First-principles data

## β-Si3N4(0001) with 6.0 NH2 and 6.0 NH per nm², after 4.0 exchanges per nm² of NH2 for F, one impact of a neutral 50 eV Ar atom, incident along the normal, aimed at a point 0.1 Å from the highest Si atom, on a line that passes 0.54 Å from H 0.8 Å above the top and 0.95 Å from N at the top, slab at 0 K, at the moment of the greatest force on the projectile
r2SCAN results
remark: not checked against measurements; one trajectory, not a mean
potential energy V (zero for the slab at rest with the projectile far away): 22.80 eV

## wurtzite GaN [P63mc], In on Ga's site next to Mn on Ga's site, charge -1, spin 5/2, about Cs symmetry, nucleus: Ga with 4 N at 1.90 to 1.96 Å, 3.16 Å from the atom with the most spin, mean of 2 alike
r²SCAN on HSE06 geometries results
remark: the isotropic part lacks core polarization; in a test radical the isotropic part was over 25% off the all-electron value
⁶⁹Ga isotropic hyperfine coupling: 9.61 MHz
Ga-69 dipolar hyperfine constant A<sub>dip</sub> (A∥ = A<sub>iso</sub> + 2A_dip): 0.53 MHz

## gaseous Ru(CO)5, name: pentacarbonylruthenium
binary-encounter-Bethe (BEB) theory on G0W0 levels//ωB97X-D3(BJ) results
remark: not checked against measurements
electron-impact total ionization cross section (TICS) at 10 eV: 0.431 Å²
electron-impact total ionization cross section (TICS) at 12 eV: 1.23 Å²
electron-impact total ionization cross section (TICS) at 15 eV: 2.41 Å²
electron-impact total ionization cross section (TICS) at 20 eV: 5.83 Å²
electron-impact total ionization cross section (TICS) at 30 eV: 12.1 Å²
electron-impact total ionization cross section (TICS) at 50 eV: 18.0 Å²

## Ga<sub>2</sub>O<sub>3</sub> in the amorphous state, Ga atom (neighbours O at 1.78, 1.79 and 1.94 Å; nearest metal Ga at 2.70 Å; 1.83 Å from the defect) with the most spin in its sphere at an O vacancy with one H 2.1 Å away (charge 0; as H on metal; the missing O was bonded to 3 Ga; the metals nearest to the vacant site are Ga at 1.1 Å, Ga at 1.8 Å, Ga at 3.0 Å, Ga at 3.5 Å and Ga at 3.7 Å)
LAK on r²SCAN geometries results
remark: a learned potential made the glass; this form is never the stable one in HSE06
s-like net spin within the atom's PAW radius: 0.054 electrons
on-site p spin magnetisation within the PAW radius: 0.084 electrons
d-orbital spin population in the atom's PAW sphere: 0.020 electrons